Computed values

YSc₂N₃ (#164); PBEsol; volume: 12.2 Å³/atom
FeRhPd₂ (#225); MACE-MPA-0 (machine-learned potential) (remark: without LO-TO splitting); highest zone-center phonon: 176 cm-1
Sb₂CoAlO₆ (#25); rev-vdW-DF2; volume: 12.3 Å³/atom
4H-SiC, P63mc before relaxation; r2SCAN; theoretical smallest direct gap: 3.789 eV [experimental value: SiC (3C, F-43m): smallest direct gap 5.8 eV (X5v-X1c critical point transition, assigned with band calculation, reflectivity)]
Sc₂AlN₃ (#164); PBEsol; theoretical band gap: 0.30 eV
Cd₂SSe (#8); GLLB-SC; hole mass (harmonic mean over directions): 0.395 m_e
B1 CdS, under 3 GPa pressure; PBE; density: 5.988 g/cm³; mean distance to the nearest neighbour: 2.716 Å; shortest distance from Cd to another atom: 2.716 Å [experimental value: CdS (P63mc) at ambient pressure: density 4.84 g/cm³ (300 K)]
PbSrZr₂O₆ (#121); PBE; volume: 14.3 Å³/atom
CaTiMoO₆ (#149), uniaxial [0001] strain of +2%, laterally clamped; PBE; theoretical smallest direct gap: 2.721 eV
Be3InPSb2 (P-6m2); PBE; density of states within about 0.2 eV of the Fermi level: 0.254 states/eV per atom
SnGeSi₂O₈ (#44), under 10 GPa pressure; PBEsol; lattice constant a: 6.085 Å; lattice constant b: 6.215 Å; lattice constant c: 5.724 Å; density: 5.761 g/cm³; mean distance to the nearest neighbour: 1.795 Å; shortest distance from O to its first shell of neighbours: 1.748 Å
4H-Ag (#194); SCC-DFTB (tight binding); density of states within about 0.2 eV of the Fermi level: 0.345 states/eV per atom; mean Fermi velocity: 11.29 10⁵ m/s